Calculated properties

- 30-degree asymmetric grain boundary joining (-1 -5 7) and (1 -7 5) planes in TiSi2 with the C54 structure, a shortest, c longest: RPBE (remark: not checked against measurements) grain-boundary energy γ_GB 1.31 J/m^2
- gaseous Rh(CH2CHCH2)(C2H5)I(CO)2: ωB97X-D3(BJ) dipole moment 5.47 D
- S in place of one Si atom in the top plane of the Si-terminated NbSi2(10-12) surface: rev-vdW-DF2 z(S) − z(top atoms of clean surface) 0.06 Å, S offset from the lattice site 0.16 Å, distance between S and the closest Nb atom 2.54 Å, distance between S and the closest Si atom 2.64 Å, Bader effective charge of S -0.91 e, maximum atomic displacement d_max in the host 0.12 Å
- wurtzite-phase AlN in which 25% of the cations are replaced by magnesium and 25% by zirconium, with the substituents filling entire cation columns along the polar axis, no applied stress or strain, modeled with an Al24Mg12Zr12N48 cell: DFT (PBEsol) (remark: not checked against measurements) unit-cell parameter a 3.340 Å, c-axis lattice parameter 4.960 Å